H-terminated Si(110) except at the reaction site, reaction C2H2(g) → C2H2* (addition to dangling bonds; one C atom bonds to each site) at two top atoms that face each other across a trough (bare Ge and bare Ge), 1.25 nm² cell by r2SCAN+rVV10 (remark: this method missed its lab check on barriers; a lower path may exist) -> activation energy from the adsorbed state 0.08 eV, apparent activation energy (TS relative to the separated reactants) -0.07 eV, reverse barrier 2.15 eV, overall barrier height, largest energy difference between any state and a later, higher one 0.08 eV
β-Ga2O3, substitutional Pb impurity at the Ga site, octahedral Ga site, charge +1 by HSE06 (partly with r2SCAN force constants) + T-matrix (remark: not checked against measurements; the defect's scattering is probably a little low; a charged defect's resonance can depend on the cell's size) -> lowest phonon scattering resonance frequency (sharp or broad) from phase-shift analysis 2.3 THz
adsorbate-free Pt(111), surface Pt atom (bonded to 9 Pt, and to C and Co of the adsorbate; 0.3 Å above the adsorbate-free surface's top heavy atom) beside the adsorbed product of the step CoCp(CO)2 → Co(C5H5)(CO)* + CO*, coverage 0.94 per nm² by r2SCAN ΔSCF on r2SCAN+rVV10 geometries (remark: its lab check passed, but had no case like this; not fully relaxed in its magnetic state; the product may have lower forms) -> binding energy of the Pt 4f7/2 photoemission line (zero at the Fermi level, calibrated using one measured line) 71.62 eV, binding energy offset of the platinum 4f7/2 photoemission peak from the substrate's own peak 0.56 eV, initial-state part of BE(Pt 4f7/2) − BE(substrate Pt 4f7/2) 0.11 eV, Pt 4f7/2 final-state shift vs. the substrate line 0.45 eV
Al(CH3)2ClF adsorbate on D0₂₃-type ZrAl3(110), Al termination by rev-vdW-DF2 (remark: this method missed its lab check) -> formation energy with Al(s), CH4(g), HCl(g), HF(g) and H2(g) as reference species -3.31 eV
clean Al(111) + 21.8 F/nm², recoil ejection of F from the surface, kick along the outward normal to the F atom, which has 2 F-Al bonds to the surface and is outermost, 0.83 nm² cell at 0 K by r2SCAN meta-GGA (remark: this method missed its lab check on differences between elements' cohesive energies) -> energy required to fully detach neutral F without re-optimisation of any atomic positions 7.94 eV
a-SiO2 at a surface coverage of 4.1 OH/nm², reaction O-H* + SiMe(NMe2)3 → O-SiMe(NMe2)2* + HNMe2 (first ligand exchange), 1.45 nm² cell by transition-state theory on rev-vdW-DF2//r2SCAN+rVV10 (remark: r2SCAN+rVV10 missed its lab check on barriers; one patch of a glass that a learned potential made) -> lg(k/s⁻¹) for passage over the barrier from the adsorbed state at 100 °C 1.1, lg(k/s⁻¹) for passage over the barrier from the adsorbed state at 200 °C 3.6, lg(k/s⁻¹) for passage over the barrier from the adsorbed state at 300 °C 5.2, lg(k/s⁻¹) for passage over the barrier from the adsorbed state at 400 °C 6.4
N(CH3)2* → CH3NCH2* + H* on Si-terminated NbSi2(10-12) with 13.7 Si/nm² preadsorbed, 1.53 nm² cell by r2SCAN+rVV10//rev-vdW-DF2 (remark: the same calculation in rev-vdW-DF2 missed its lab check on clean surfaces' barriers; the surface itself rearranges; the layer rearranges into a higher form than its reference, and a lower one may exist; the layer has a lower arrangement that the search missed) -> E_a from the adsorbed reactant 1.27 eV
uncovered GaN(10-10), band of the antisymmetric C-H stretch of CH3 bonded to Si (the highest in wavenumber of 3 such; 2 modes per cell) at the reacting site after the step SiMe3(NMe2) → SiMe3* + NMe2*, 1.0 nm² cell by GGA-PBEsol (remark: the product may have lower forms) -> intensity-weighted mean harmonic frequency 3070 cm^-1
In-Ga-O in the amorphous phase (In:Ga at. ratio 2:1), O atom (neighbours Ga at 1.91 Å (which has 5 O), In at 2.00 Å (5 O), In at 2.11 Å (6 O); 2.51 Å from the defect) at interstitial H (charge -1; as H on metal; nearest metals In at 1.8 Å, In at 1.9 Å, In at 2.9 Å, In at 3.0 Å and Ga at 3.7 Å) by LAK ΔSCF on r2SCAN geometries (remark: not checked against measurements; a learned potential made the glass; usually not the lowest form at this charge; without the cell's charged background, about 0.2 eV higher per unit of positive charge) -> XPS chemical shift ΔE_b of the O 1s level relative to its mean in the defect-free film -0.79 eV
reactant complex of the gas-phase ligand exchange BCl3 + Si(CH3)3(N(CH3)2) → BCl2N(CH3)2 + SiCl(CH3)3, singlet by PBE0-D3(BJ)//ωB97X-D3(BJ) (remark: not checked against measurements) -> 298 K enthalpy referenced to the isolated reactants -107.0 kJ/mol
tetragonal hafnium silicide Hf2Si in I4/mcm, vacancy-N pair (V(Hf)–N(i)) by GGA-PBEsol (remark: not checked against measurements) -> relative formation energy of N (most stable site = 0) under extreme Hf-rich conditions, at which a native defect forms at no energy cost 5.12 eV, relative formation energy of N (most stable site = 0) under extreme Si-rich conditions, at which a native defect forms at no energy cost 2.72 eV, formation energy relative to the most stable N site, at the midpoint of the chemical potential range 3.73 eV
hexagonal titanium boride TiB2 in P6/mmm, vacancy-mediated La diffusion, on Ti's site, paired with a vacancy of Ti by r2SCAN meta-GGA (remark: this method missed its lab check; may not be converged with the cell's size) -> activation energy of diffusion at a fixed vacancy concentration 5.43 eV
amorphous-phase TiO2, reaction Ti-O + CH3OH → Ti-OCH3 + H-O of one molecule with one Ti-O bond, at one 1.93 Å bond picked for a low product, with the attacked Ti bonded to 5 O, and the leaving O to 2 Ti at an angle of 155° to the bond by r2SCAN on r2SCAN+rVV10 geometries (remark: not checked against measurements; a learned potential made the glass; other bonds change too; the search is unsure in glasses with a metal; includes a lasting rearrangement of the glass) -> pre-reactive complex energy relative to the separated reactants (free molecule and empty glass) 0.21 eV
the reaction CH2CHC* → CHCHC* + H* on Rh(100) by r2SCAN+rVV10//rev-vdW-DF2 (remark: the same calculation in rev-vdW-DF2 missed its lab check) -> E_a from the adsorbed reactant 0.71 eV
wurtzite ZnO in P63mc, Na-N pair (Na(Zn)–N(O)), charge +2, C1 symmetry by PBEsol at r2SCAN's lattice -> N–O bond length at the defect 1.259 angstrom
SnF4(001) slab, ligand transfer F* + GeCl4 → Cl* + GeFCl3, which hands Cl to a top Sn atom (originally bonded to 6 F), 1.65 nm² cell by r2SCAN+rVV10 (remark: this method missed its lab check on barriers) -> activation energy from the adsorbed state 0.92 eV, energy of the transition state relative to the isolated reactants 0.51 eV, reverse barrier from the adsorbed products 1.26 eV, max_(i<j) (E_j − E_i) along the reaction path, including desorption 0.92 eV
N adsorbed on Ge(110):H, one H per top Ge atom, coverage 0.74 per nm² by HSE06-D3//r2SCAN+rVV10 (remark: not checked against measurements; at best metastable, as a reacted form is lower in r2SCAN+rVV10; a bond of the surface opens) -> ΔE_ads (negative means binding) -2.83 eV, E(adsorbate/surface) − E(surface) − ½E(N2) 2.07 eV
normal Si-O bond in the near-interface region of the SiO2/Si(001) stack, 0.7 Å into the amorphous SiO2 from interface 1, total charge 0, reaction: among the atoms of Si-O + HF, a step that breaks F-H and forms Si-F and O-H by HSE06 hybrid DFT (remark: one path at one site in one model; a more direct path may be much lower; the reactants have a lower arrangement; not checked against measurements) -> forward barrier height 0.93 eV
reactant complex of the gas-phase abstraction Cu(P(CH3)3)Cp + NH2 → Cu(P(CH2)(CH3)2)Cp + NH3, doublet by PBE0-D3(BJ)//ωB97X-D3(BJ) (remark: not checked against measurements) -> 298 K enthalpy referenced to the isolated reactants -93.7 kJ/mol
gaseous Ti(SiCl3)Cl3, name: trichloro(trichlorosilyl)titanium by G0W0@ωB97X-D3(BJ)//ωB97X-D3(BJ) (remark: not checked against measurements) -> IE of occupied level 1, numbered from the top with degenerate levels merged 10.1 eV, IE of occupied level 2, numbered from the top with degenerate levels merged 11.8 eV, IE of occupied level 3, numbered from the top with degenerate levels merged 12.1 eV, IE of occupied level 4, numbered from the top with degenerate levels merged 12.7 eV, IE of occupied level 5, numbered from the top with degenerate levels merged 13.0 eV, IE of occupied level 6, numbered from the top with degenerate levels merged 13.6 eV
amorphous mixed oxide of indium, gallium and zinc in the atomic proportions 1:3:2, O atom (bonded to 1 Ga and 2 Zn; 1.85 Å from the defect) at interstitial H (charge +1; as a hydroxyl; nearest metals Zn at 2.2 Å, Zn at 2.4 Å, In at 2.6 Å, Zn at 2.6 Å and Ga at 2.9 Å) by HSE06 on r2SCAN geometries (remark: such values missed their lab check; a learned potential made the glass) -> electric quadrupole coupling constant C_Q of the O-17 nucleus 5.90 MHz
In-Zn-O in the amorphous phase (In:Zn at. ratio 1:5), Zn atom (bonded to 5 O at 1.97 to 2.23 Å), defect-free, quenched sample 4 by r2SCAN meta-GGA (remark: such values missed their lab check; a learned potential made the glass) -> ⁶⁷Zn quadrupole coupling C_Q (eQV_zz/h) -15.8 MHz, quadrupolar asymmetry 0.68
(0001)-oriented β-Si3N4 covered by NH2 and NH species at respective areal densities of 6.0 and 6.0 per nm², etch step (*N)2(*NH)SiH + H2O(g) → (*N)2SiH(OH)···*NH2 (H2O adding across the Si-N back bond (to *NH)), 1.50 nm² cell by HSE06-D3(BJ)//r2SCAN+rVV10 with a CCSD(T) cluster correction (remark: r2SCAN+rVV10 missed its lab check on barriers) -> activation energy from the adsorbed state 1.93 eV
1T-HfS2 in P-3m1, interstitial Co by HSE06 hybrid DFT (remark: a lower state may be missing; less sure for a partly filled d or f shell; this method missed its lab check) -> (2+/+) CTL above the VBM 0.97 eV, (2+/+) CTL below the CBM 0.89 eV